Simulation summary

According to r2SCAN+rVV10, antipolar orthorhombic (Pbca) HfO2 with Sc on 6.25% of the cation sites and F on 3.12% of the anion sites (stress-free, one quasi-random Hf30Sc2O62F2 cell) (remark: not checked against measurements) has a smallest pseudocubic lattice constant of 4.991 Å, an intermediate edge length of the pseudocubic cell of 5.054 Å and a largest pseudocubic lattice parameter of 5.217 Å. According to DFT-r2SCAN, antipolar o-Hf0.5Zr0.5O2 (Pbca) with 18.8% Er cation substitution compensated by 4.69% vacancies on the O sublattice (no applied stress, one SQS realization with cell contents Hf13Zr13Er6O61) (remark: not checked against measurements; the antipolar phase is strongly distorted; a more distorted form of the stress-free antipolar phase is lower) has a smallest pseudocubic lattice constant of 5.106 Å, an intermediate edge length of the pseudocubic cell of 5.153 Å and a largest pseudocubic lattice parameter of 5.227 Å. At the DFT-r2SCAN level, m-phase Hf0.5Zr0.5O2 (P21/c) containing gallium at 6.25% and tantalum at 6.25% of all cations (no applied stress, one SQS realization with cell contents Hf14Zr14Ga2Ta2O64) (remark: not checked against measurements) shows a smallest pseudocubic lattice constant of 5.112 Å, an intermediate edge length of the pseudocubic cell of 5.157 Å and a largest pseudocubic lattice parameter of 5.319 Å. At the DFT-PBEsol level, monoclinic (P21/c) ZrO2 with Gd on 6.25% of the cation sites and compensating vacancies on 1.56% of the O sites (clamped to the polar phase's (001) plane at -2% biaxial strain, in its own lowest orientation, one quasi-random Zr30Gd2O63 cell) (remark: not checked against measurements) shows a smallest pseudocubic lattice constant of 4.975 Å, an intermediate edge length of the pseudocubic cell of 5.157 Å and a largest pseudocubic lattice parameter of 5.417 Å. According to DFT-HSE06, t-phase Hf0.5Zr0.5O2 (P42/nmc) with 6.25% Al (cation-site basis) and 1.56% compensating O vacancies (O-site basis) (no applied stress, one SQS realization with cell contents Hf15Zr15Al2O63) (remark: not checked against measurements; the tetragonal cell is distorted, and is tetragonal only on average) has a smallest pseudocubic lattice constant of 5.068 Å, an intermediate edge length of the pseudocubic cell of 5.068 Å and a largest pseudocubic lattice parameter of 5.218 Å. At the DFT-PBEsol level, Si/Ce co-doped tetragonal HfO2 (P42/nmc) with 6.25% Si and 6.25% Ce on the cation sites (no applied stress, one SQS realization with cell contents Hf28Si2Ce2O64) (remark: not checked against measurements; the tetragonal cell is distorted, and is tetragonal only on average) shows a smallest pseudocubic lattice constant of 5.047 Å, an intermediate edge length of the pseudocubic cell of 5.059 Å and a largest pseudocubic lattice parameter of 5.246 Å. According to DFT (LDA), t-phase HfO2 (P42/nmc) with 6.25% Al (cation-site basis) and 1.56% compensating O vacancies (O-site basis) (epitaxially strained to the (111) plane of the polar phase at 0% biaxial strain, in its own lowest-energy orientation, single Hf30Al2O63 SQS) (remark: not checked against measurements; the tetragonal cell is distorted, and is tetragonal only on average) has a smallest pseudocubic lattice constant of 5.002 Å, an intermediate edge length of the pseudocubic cell of 5.006 Å and a largest pseudocubic lattice parameter of 5.136 Å. At the r2SCAN+rVV10 level, La/Nb co-doped tetragonal ZrO2 (P42/nmc) with 6.25% La and 6.25% Nb on the cation sites (epitaxially strained to the (001) plane of the polar phase at -2% biaxial strain, in its own lowest-energy orientation, single Zr28La2Nb2O64 SQS) (remark: not checked against measurements) shows a smallest pseudocubic lattice constant of 4.995 Å, an intermediate edge length of the pseudocubic cell of 5.187 Å and a largest pseudocubic lattice parameter of 5.239 Å. According to DFT-r2SCAN, polar orthorhombic (Pca21) ZrO2 with Y on 6.25% of the cation sites and compensating vacancies on 1.56% of the O sites (clamped to the polar phase's (111) plane at +2% biaxial strain, in its own lowest orientation, one quasi-random Zr30Y2O63 cell) (remark: not checked against measurements) has a smallest pseudocubic lattice constant of 5.131 Å, an intermediate edge length of the pseudocubic cell of 5.156 Å and a largest pseudocubic lattice parameter of 5.336 Å. According to DFT-r2SCAN, t-phase ZrO2 (P42/nmc) with 12.5% La (cation-site basis) and 3.12% compensating O vacancies (O-site basis) (epitaxially strained to the (001) plane of the polar phase at -2% biaxial strain, in its own lowest-energy orientation, single Zr28La4O62 SQS) (remark: not checked against measurements; the tetragonal cell is distorted, and is tetragonal only on average) has a smallest pseudocubic lattice constant of 5.047 Å, an intermediate edge length of the pseudocubic cell of 5.190 Å and a largest pseudocubic lattice parameter of 5.294 Å. At the DFT-r2SCAN level, t-ZrO2 (space group P42/nmc) with uncompensated vacancies on 1.56% of the O sublattice (sharing the in-plane lattice of the polar phase's (001) film at -2% biaxial strain, in the orientation where its own energy is lowest, Zr32O63 computational cell) (remark: not checked against measurements) shows a smallest pseudocubic lattice constant of 4.971 Å, an intermediate edge length of the pseudocubic cell of 5.130 Å and a largest pseudocubic lattice parameter of 5.178 Å. At the DFT-HSE06 level, m-HfO2 (space group P21/c) with substitutional Gd at 6.25% and Ce at 3.12% of cation sites plus charge-compensating vacancies at 1.56% of O sites (no applied stress, one SQS realization with cell contents Hf29Gd2CeO63) (remark: not checked against measurements) shows a smallest pseudocubic lattice constant of 5.161 Å, an intermediate edge length of the pseudocubic cell of 5.204 Å and a largest pseudocubic lattice parameter of 5.323 Å. At the DFT-PBEsol level, monoclinic P21/c Hf0.5Zr0.5O2 (epitaxially strained to the (011) plane of the polar phase at +3% biaxial strain, in its own lowest-energy orientation, single Hf16Zr16O64 SQS) (remark: not checked against measurements) shows a smallest pseudocubic lattice constant of 4.904 Å, an intermediate edge length of the pseudocubic cell of 5.052 Å and a largest pseudocubic lattice parameter of 5.400 Å. According to DFT-PBEsol, antipolar orthorhombic (Pbca) Hf0.5Zr0.5O2 with Ti on 6.25% of the cation sites (clamped to the polar phase's (001) plane at +3% biaxial strain, in its own lowest orientation, one quasi-random Hf15Zr15Ti2O64 cell) (remark: not checked against measurements) has a smallest pseudocubic lattice constant of 4.866 Å, an intermediate edge length of the pseudocubic cell of 5.164 Å and a largest pseudocubic lattice parameter of 5.391 Å. At the DFT-PBEsol level, antipolar Pbca HfO2 co-doped with 12.5% Al and 6.25% Ce on the cation sublattice and charge-compensated by 3.12% vacancies on the O sublattice (no applied stress, one SQS realization with cell contents Hf26Al4Ce2O62) (remark: not checked against measurements) shows a smallest pseudocubic lattice constant of 5.002 Å, an intermediate edge length of the pseudocubic cell of 5.040 Å and a largest pseudocubic lattice parameter of 5.149 Å. At the r2SCAN+rVV10 level, antipolar orthorhombic (Pbca) Hf0.5Zr0.5O2 with Ge on 6.25% of the cation sites (clamped to the polar phase's (001) plane at +1% biaxial strain, in its own lowest orientation, one quasi-random Hf15Zr15Ge2O64 cell) (remark: not checked against measurements) shows a smallest pseudocubic lattice constant of 4.950 Å, an intermediate edge length of the pseudocubic cell of 5.068 Å and a largest pseudocubic lattice parameter of 5.330 Å. At the r2SCAN+rVV10 level, non-polar orthorhombic (Pbcn) HfO2 with La on 6.25% of the cation sites, Sc on 6.25% of the cation sites and compensating vacancies on 3.12% of the O sites (stress-free, one quasi-random Hf28La2Sc2O62 cell) (remark: not checked against measurements) shows a smallest pseudocubic lattice constant of 4.952 Å, an intermediate edge length of the pseudocubic cell of 5.217 Å and a largest pseudocubic lattice parameter of 5.657 Å. According to DFT (LDA), t-phase HfO2 (P42/nmc) with 9.38% Co (cation-site basis) and 4.69% compensating O vacancies (O-site basis) (no applied stress, one SQS realization with cell contents Hf29Co3O61) (remark: not checked against measurements; the tetragonal cell is distorted, and is tetragonal only on average) has a smallest pseudocubic lattice constant of 5.009 Å, an intermediate edge length of the pseudocubic cell of 5.029 Å and a largest pseudocubic lattice parameter of 5.044 Å. According to DFT-r2SCAN, In-doped monoclinic Hf0.5Zr0.5O2 (P21/c) with In on 18.8% of cation sites and charge-compensating vacancies on 4.69% of O sites (no applied stress, one SQS realization with cell contents Hf13Zr13In6O61) (remark: not checked against measurements) has a smallest pseudocubic lattice constant of 5.179 Å, an intermediate edge length of the pseudocubic cell of 5.190 Å and a largest pseudocubic lattice parameter of 5.328 Å. At the DFT-PBEsol level, monoclinic (P21/c) Hf0.5Zr0.5O2 with Al on 3.12% of the cation sites, Y on 3.12% of the cation sites and compensating vacancies on 1.56% of the O sites (stress-free, one quasi-random Hf15Zr15AlYO63 cell) (remark: not checked against measurements) shows a smallest pseudocubic lattice constant of 5.123 Å, an intermediate edge length of the pseudocubic cell of 5.186 Å and a largest pseudocubic lattice parameter of 5.274 Å. At the DFT-PBEsol level, tetragonal (P42/nmc) ZrO2 with Sn on 3.12% of the cation sites and uncompensated vacancies on 3.12% of the O sites (stress-free, one quasi-random Zr31SnO62 cell) (remark: not checked against measurements) shows a smallest pseudocubic lattice constant of 5.073 Å, an intermediate edge length of the pseudocubic cell of 5.075 Å and a largest pseudocubic lattice parameter of 5.179 Å. At the DFT-HSE06 level, C-doped tetragonal ZrO2 (P42/nmc) with 3.12% of the cation sites substituted (no applied stress, one SQS realization with cell contents Zr31CO64) (remark: not checked against measurements; the tetragonal cell is distorted, and is tetragonal only on average) shows a smallest pseudocubic lattice constant of 5.089 Å, an intermediate edge length of the pseudocubic cell of 5.103 Å and a largest pseudocubic lattice parameter of 5.222 Å. According to DFT-HSE06, tetragonal-phase HfO2 (P42/nmc) with substitutional nitrogen on 6.25% of the anion sublattice and 3.12% of oxygen sites left empty as compensating vacancies (supercell of Hf32O58N4, σij = 0 for all components) (remark: not checked against measurements; the tetragonal cell is distorted, and is tetragonal only on average) has a smallest pseudocubic lattice constant of 5.071 Å, an intermediate edge length of the pseudocubic cell of 5.093 Å and a largest pseudocubic lattice parameter of 5.148 Å. According to DFT-r2SCAN, Er-doped monoclinic ZrO2 (P21/c) with Er on 6.25% of cation sites and charge-compensating vacancies on 1.56% of O sites (epitaxially strained to the (001) plane of the polar phase at 0% biaxial strain, in its own lowest-energy orientation, single Zr30Er2O63 SQS) (remark: not checked against measurements) has a smallest pseudocubic lattice constant of 5.086 Å, an intermediate edge length of the pseudocubic cell of 5.294 Å and a largest pseudocubic lattice parameter of 5.336 Å. At the DFT-PBEsol level, tetragonal (P42/nmc) Hf0.5Zr0.5O2 with Al on 6.25% of the cation sites and compensating vacancies on 1.56% of the O sites (clamped to the polar phase's (001) plane at -3% biaxial strain, in its own lowest orientation, one quasi-random Hf15Zr15Al2O63 cell) (remark: not checked against measurements; the tetragonal cell is distorted, and is tetragonal only on average) shows a smallest pseudocubic lattice constant of 4.864 Å, an intermediate edge length of the pseudocubic cell of 5.073 Å and a largest pseudocubic lattice parameter of 5.249 Å. According to r2SCAN+rVV10, t-phase Hf0.5Zr0.5O2 (P42/nmc) with 6.25% Cr (cation-site basis) and 1.56% compensating O vacancies (O-site basis) (no applied stress, one SQS realization with cell contents Hf15Zr15Cr2O63) (remark: not checked against measurements; the tetragonal cell is distorted, and is tetragonal only on average) has a smallest pseudocubic lattice constant of 5.063 Å, an intermediate edge length of the pseudocubic cell of 5.080 Å and a largest pseudocubic lattice parameter of 5.192 Å. At the DFT (LDA) level, antipolar o-HfO2 (Pbca) with 6.25% Ba cation substitution compensated by 3.12% vacancies on the O sublattice (no applied stress, one SQS realization with cell contents Hf30Ba2O62) (remark: not checked against measurements) shows a smallest pseudocubic lattice constant of 4.943 Å, an intermediate edge length of the pseudocubic cell of 5.061 Å and a largest pseudocubic lattice parameter of 5.220 Å. At the DFT-PBEsol level, m-phase HfO2 (P21/c) containing lanthanum at 6.25% and niobium at 6.25% of all cations (no applied stress, one SQS realization with cell contents Hf28La2Nb2O64) (remark: not checked against measurements) shows a smallest pseudocubic lattice constant of 5.131 Å, an intermediate edge length of the pseudocubic cell of 5.207 Å and a largest pseudocubic lattice parameter of 5.298 Å. According to DFT-HSE06, m-phase ZrO2 (P21/c) containing indium at 3.12% and niobium at 3.12% of all cations (no applied stress, one SQS realization with cell contents Zr30InNbO64) (remark: not checked against measurements) has a smallest pseudocubic lattice constant of 5.146 Å, an intermediate edge length of the pseudocubic cell of 5.192 Å and a largest pseudocubic lattice parameter of 5.324 Å. At the DFT-r2SCAN level, tetragonal (P42/nmc) Hf0.5Zr0.5O2 with Ce on 9.38% of the cation sites (stress-free, one quasi-random Zr15Hf14Ce3O64 cell) shows a smallest pseudocubic lattice constant of 5.109 Å, an intermediate edge length of the pseudocubic cell of 5.116 Å and a largest pseudocubic lattice parameter of 5.237 Å. At the DFT-PBEsol level, monoclinic (P21/c) Hf0.5Zr0.5O2 with Ca on 3.12% of the cation sites and compensating vacancies on 1.56% of the O sites (clamped to the polar phase's (111) plane at +1% biaxial strain, in its own lowest orientation, one quasi-random Zr16Hf15CaO63 cell) (remark: not checked against measurements) shows a smallest pseudocubic lattice constant of 4.932 Å, an intermediate edge length of the pseudocubic cell of 5.089 Å and a largest pseudocubic lattice parameter of 5.301 Å. According to DFT-r2SCAN, La-doped monoclinic ZrO2 (P21/c) with La on 6.25% of cation sites and charge-compensating vacancies on 1.56% of O sites (epitaxially strained to the (111) plane of the polar phase at 0% biaxial strain, in its own lowest-energy orientation, single Zr30La2O63 SQS) (remark: not checked against measurements) has a smallest pseudocubic lattice constant of 4.984 Å, an intermediate edge length of the pseudocubic cell of 5.134 Å and a largest pseudocubic lattice parameter of 5.329 Å.